When the (001) surface plane of CrCo2 (space group Cmcm, no. 63) (9.8 Å slab) is calculated with DFT-r2SCAN (remark: doubtful), the net magnetic moment μ is 0.3 μB per atom.
When the (001) surface plane of MnNi2 (space group I41/amd, no. 141) (10.8 Å slab) is calculated with DFT-r2SCAN, the net magnetic moment μ is 1.7 μB per atom.
We ran DFT-r2SCAN on Ti3RePd10Cu2 (space group Pmmm, no. 47) and found that its net magnetic moment μ is 0.3 μB per atom.
When Np2Rh2In (space group P4/mbm, no. 127) is calculated with DFT-PBEsol, the net magnetic moment μ is 1.4 μB per atom.
When the (10-10) surface of FeIrGa (space group P-62m) (16.4 Å film) is calculated with DFT-PBEsol, the net magnetic moment μ is 1.0 μB per atom.
We ran DFT (LDA) on MnNiP (space group P4/nmm, no. 129) and found that its net magnetic moment μ is 1.0 μB per atom.
When FeCoPt (space group P-6m2, no. 187) is calculated with rev-vdW-DF2+SOC, the net magnetic moment μ is 1.6 μB per atom.
We ran DFT-HSE06 on the (001) surface plane of CoNi4 (space group I4/m, no. 87) (5.2 Å slab) (remark: doubtful: the cells may be in different spin or electronic states, so their differences needn't come from the stated change) and found that its net magnetic moment μ is 1.2 μB per atom.
We ran DFT-HSE06 on Ba4MnCuSi6 (space group Fmm2, no. 42) (remark: not the ground state) and found that its net magnetic moment μ is 0.4 μB per atom.
When the (110) surface plane of NbFeIrAl (space group F-43m, no. 216) (6.4 Å slab) is calculated with optPBE-vdW (remark: doubtful), the net magnetic moment μ is 0.2 μB per atom.
We ran PBEsol+SOC on L12 Fe3Ge and found that its net magnetic moment μ is 1.6 μB per atom. As measured, it has a saturation moment per atom of 1.65 μB (cubic).
We ran HISS on the (001) surface plane of Cr4AlTe8 (space group F-43m, no. 216) (5.5 Å slab) and found that its net magnetic moment μ is 0.8 μB per atom.
We ran DFT-PBEsol on the (10-10) surface plane of RbFeMo2O8 (space group P-3, no. 147) (4.9 Å slab) (remark: not the ground state) and found that its net magnetic moment μ is 0.2 μB per atom.
When the (110) surface plane of Zr2TaFe (space group P4mm, no. 99) (6.6 Å slab) is calculated with DFT-r2SCAN, the net magnetic moment μ is 0.1 μB per atom.
We ran DFT-PBEsol on the (100) surface plane of TbIr2Ge2 (space group P4/nmm, no. 129) (6.3 Å slab) and found that its net magnetic moment μ is 1.2 μB per atom.
We ran DFT-PBEsol on CoPt2Pd2 (space group I4/mmm, no. 139) and found that its net magnetic moment μ is 0.6 μB per atom.
We ran DFT-r2SCAN on a (010) film of NiYb (about 10 Å thick, with Pt for the outermost Ni) (remark: 4f moments left out) and found that its net magnetic moment μ is 0.0 μB per atom.
When the (110) surface plane of MgNiN (space group P4/mmm, no. 123) (8.8 Å slab) is calculated with DFT-PBEsol, the net magnetic moment μ is 0.0 μB per atom.
We ran PBEsol+SOC on the (110) surface plane of FeCo2Pt (space group P4mm, no. 99) (3.7 Å slab) and found that its net magnetic moment μ is 1.7 μB per atom.
When Pr2SOTe (space group F222, no. 22) is calculated with DFT-HSE06, the net magnetic moment μ is 0.8 μB per atom.
We ran LAK on Sr2OsRhO6 (space group R-3, no. 148) and found that its net magnetic moment μ is 0.3 μB per atom.
We ran DFT-PBEsol on CoPtCu2 (space group I4/mmm, no. 139) and found that its net magnetic moment μ is 0.5 μB per atom.
When the (110) surface plane of Fe2AlSi (space group P4/mmm, no. 123) (11.8 Å slab) is calculated with DFT (LDA), the net magnetic moment μ is 0.3 μB per atom.
We ran HSE12s on CuNiO2 (space group C2/m, no. 12) (remark: doubtful) and found that its net magnetic moment μ is 0.2 μB per atom.
We ran LDA (VWN) on Mn3Cr5Co4Ge4 (space group P-43m, no. 215) (remark: doubtful) and found that its net magnetic moment μ is 0.5 μB per atom.
We ran DFT-r2SCAN on CoPd (space group Pmma, no. 51) and found that its net magnetic moment μ is 1.2 μB per atom. In the lab, CoPd (phase not stated) shows a saturation moment per atom of 1.16 μB.
We ran DFT-HSE06 on Tl2MnSnBr6 (space group R-3, no. 148) and found that its net magnetic moment μ is 0.5 μB per atom.
We ran DFT-PBEsol on the (110) surface plane of TiCrIrZn (space group F-43m, no. 216) (4.3 Å slab) and found that its net magnetic moment μ is 0.8 μB per atom.
We ran GAM on VPt3S3Se5 (space group Cm, no. 8) and found that its net magnetic moment μ is 0.1 μB per atom.
We ran DFT-r2SCAN on the (010) surface of V5Mn6Ge (space group Cmmm) (12.0 Å film) (remark: doubtful) and found that its net magnetic moment μ is 0.5 μB per atom.
When the (001) surface plane of NaReF6 (space group Fm-3m, no. 225) (4.2 Å slab) is calculated with DFT-HSE06, the net magnetic moment μ is 0.2 μB per atom.
When the (0001) surface plane of Fe2Ni7 (space group P-31m, no. 162) (12.0 Å slab) is calculated with DFT-HSE06 (remark: doubtful: the cells may be in different spin or electronic states, so their differences needn't come from the stated change), the net magnetic moment μ is 1.3 μB per atom.